Formula	Space group	Case	Theory	Remark	Result
orthorhombic W5NbTa2	Cmmm, #65	-	r2SCAN	-	density of electronic states g(E) within roughly 0.4 eV on either side of the Fermi level 0.528 states/eV per atom; Hill shear modulus 105.3 GPa; E_VRH 279.7 GPa; Hill-averaged Poisson ratio 0.328; polycrystalline longitudinal sound velocity 4.883 km s⁻¹; polycrystalline shear wave velocity 2.471 km s⁻¹
PdNi2	P-3m1	+1.5% biaxial strain in the (0001) plane, other dimensions held	PBEsol+DMFT	-	maximum long-time d-shell magnetic moment in the paramagnetic phase 0.535 Bohr magnetons; highest instantaneous on-site magnetic moment of the d electrons 1.055 Bohr magnetons; quasiparticle mass enhancement factor m*/mb 3.038
YMn2SnSi	I4mm	+2% uniaxial strain along [110]	PBEsol+DMFT	-	theoretical band-gap energy 0.00 eV
tetragonal TaTi5Sb2	P-4m2, #115	+2% uniaxial strain along [001]	r2SCAN	-	average volume per atom 17.9 Å3/atom
MgZnO2	C2/m	-1.5% biaxial strain in the (001) plane	r2SCAN	-	maximum first-shell Zn–neighbour separation r_max 2.150 Å; out-of-plane strain normal to (001) 1.004 %
tetragonal Zr2CuSb3	P-4m2, #115	-	SCAN+rVV10	-	density of electronic states g(E) within roughly 0.2 eV on either side of the Fermi level 0.555 states/eV per atom
rhombohedral Zn3Pb2S5	R3m, #160	-	HSE06	-	unit-cell parameter a 3.918 Å; c 56.63 Å; density 5.100 g cm⁻³; average nearest-neighbor distance ⟨dNN⟩ 2.446 Å; minimum first-shell distance around Zn 2.336 Å; maximum first-shell Zn–neighbour separation r_max 2.495 Å
tetragonal Pd5Ir4	I4/mmm, #139	-	PBEsol	-	density of electronic states g(E) within roughly 0.2 eV on either side of the Fermi level 1.174 states/eV per atom
orthorhombic Be2Cd3Se5	Imm2, #44	-	PBEsol	doubtful	static dielectric constant 10.3
trigonal VTiZrN3	P3m1, #156	-4.5% biaxial strain in the (11-20) plane	PET-OMat-S (machine-learned potential)	-	average volume per atom 9.7 Å3/atom
tetragonal Pd12NbZrSb2	I4/mmm, #139	+1.6% uniaxial strain along [100], other dimensions held	HSE06	-	density of electronic states g(E) within roughly 0.4 eV on either side of the Fermi level 0.364 states/eV per atom
orthorhombic CBr4N2S3	Pna2_1, #33	at 3 GPa	r²SCAN+D3(BJ)	-	unit-cell parameter a 7.245 Å; lattice constant b 12.10 Å; c 9.347 Å; density 3.694 g cm⁻³; average nearest-neighbor distance ⟨dNN⟩ 1.883 Å; minimum first-shell distance around Br 2.215 Å
Y2Si2O7	Fd-3m	-1% uniaxial strain along [110]	r2SCAN	-	E(ε) − E(0) 1.260 meV per atom; uniaxial normal stress (compression negative) -3.688 GPa
trigonal RhTeBr	P3m1, #156	-	LDA	without LO-TO splitting	highest phonon wavenumber at q = 0 (without LO–TO splitting) 250 cm⁻¹
trigonal RhC6N6H3	P-31m, #162	-	PET-OMat-S (machine-learned potential)	-	ΔEf 0.18 eV atom⁻¹
orthorhombic Ga2BaSe2Te2	Cccm, #66	-	r2SCAN	-	bulk modulus B 26 GPa